Simulation summary

Q: What does OFR2 give for galena (PbS)?
A: The TO phonon frequency at Γ is 65.6 cm-1.
Measurements on it find a zone-centre TO phonon of 8.2 meV, or 66.1 cm⁻¹ (far-infrared reflection).